At the SevenNet-0 (machine-learned potential) level, CeAg3As2 [P-3m1] shows an E_f of -0.42 eV per atom.

According to r2SCAN+D3(BJ), monoclinic C2F6Te [#11] (remark: doubtful: it includes the strain energy of another functional's geometry) has an E_f of -1.35 eV per atom.

According to DFT (PBEsol), monoclinic Sb2Se [#12] has an E_f of 0.01 eV per atom.

At the LAK level, Ta4CoP [P4/mcc] (remark: doubtful: it includes the strain energy of another functional's geometry) shows an E_f of -0.41 eV per atom.

At the PET-MAD-S 1.6+D3(BJ) (machine-learned potential) level, orthorhombic barium strontium aluminum fluoride (BaSrAl2F10) [#44] shows an E_f of -3.88 eV per atom.

At the DFT (PBEsol) level, orthorhombic intermetallic ScMo2AlIn3 [#65] (ordered, space group Cmmm, 25% unlike pairs) shows an E_f of -0.06 eV per atom.

According to DFT (r2SCAN), NdY2O4Cl [P4/mmm] (remark: doubtful: the cell isn't fully relaxed) has an E_f of -3.44 eV per atom.

At the MACE-MPA-0 (machine-learned potential) level, tetragonal intermetallic ZrPt5Ag2 [#139] shows an E_f of -0.50 eV per atom.

According to PET-MAD-S 1.6 (machine-learned potential), trigonal As4SeS [#164] (remark: doubtful: it includes the strain energy of another functional's geometry) has an E_f of 0.01 eV per atom.

At the DFT (r2SCAN) level, In3AlP4 [R-3m] shows an E_f of -0.14 eV per atom.

According to hybrid DFT (HSE06), hexagonal cesium rubidium nickel carbide (CsRbNiC2) [#187] has an E_f of 0.12 eV per atom.

According to DFT (PBEsol), trigonal sodium magnesium bismuth iodide (NaMgBiI6) [#149] has an E_f of -1.02 eV per atom.

At the DFT (PBEsol) level, monoclinic BiGaAg2GeO6 [#5] shows an E_f of -1.14 eV per atom.

According to PET-MAD-S 1.6 (machine-learned potential), BeAg2SnTe4 [Ama2] has an E_f of -0.21 eV per atom.

At the rev-vdW-DF2 level, monoclinic intermetallic MoWAl6 [#12] (remark: doubtful: it includes the strain energy of another functional's geometry) shows an E_f of -0.18 eV per atom.

At the hybrid DFT (HSE06) level, trigonal Zn5Cd3S6Te2 [#156] shows an E_f of -0.77 eV per atom.

At the hybrid DFT (HSE06) level, monoclinic intermetallic AgCu2In5 [#8] shows an E_f of 0.02 eV per atom.

According to DFT (PBEsol), tetragonal Ir4La2GeSi3 [#115] has an E_f of -0.98 eV per atom.

At the MACE-MPA-0 (machine-learned potential) level, TiMnCo6 [P4/mmm] shows an E_f of -0.11 eV per atom.

According to PET-OMat-S+D3(BJ) (machine-learned potential), orthorhombic Hg8SeTe7 [#25] has an E_f of -0.09 eV per atom.

At the hybrid DFT (HSE06) level, Co3Pt2Si5 [P4/mmm] shows an E_f of -0.16 eV per atom.

At the SCAN level, monoclinic strontium gold selenide (SrAuSe2) [#12] (remark: doubtful: it includes the strain energy of another functional's geometry) shows an E_f of -1.19 eV per atom.

According to hybrid DFT (HSE06), Hg2Cd6S7Se [P3m1] (remark: doubtful: it includes the strain energy of another functional's geometry) has an E_f of -0.61 eV per atom.

According to RPA@r2SCAN, tetragonal intermetallic Hf2VIn [#123] has an E_f of -0.09 eV per atom.

At the RPA@r2SCAN level, cubic intermetallic TaCoNiAl [#216] shows an E_f of -0.38 eV per atom.

At the DFT (PBEsol) level, TiPd6Ge6 [P6/mmm] shows an E_f of -0.37 eV per atom.

At the RPA@r2SCAN level, tetragonal Cd2SiO4 [#139] (remark: doubtful: it includes the strain energy of another functional's geometry) shows an E_f of -1.84 eV per atom.

At the DFT (LDA) level, tetragonal intermetallic Mo6SnPb [#123] (remark: doubtful: it includes the strain energy of another functional's geometry) shows an E_f of 0.44 eV per atom.

According to rev-vdW-DF2, monoclinic tantalum mercury bromide (Ta2HgBr6) [#12] has an E_f of -0.90 eV per atom.

At the DFT (r2SCAN) level, MgCdZn3Se5 [Imm2] shows an E_f of -0.94 eV per atom.

At the hybrid DFT (HSE06) level, rhombohedral vanadium molybdenum bromide (VMoBr6) [#148] shows an E_f of -1.00 eV per atom.

At the DFT (LDA) level, trigonal Cd2Pb2SSe3 [#156] (remark: doubtful: it includes the strain energy of another functional's geometry) shows an E_f of -0.38 eV per atom.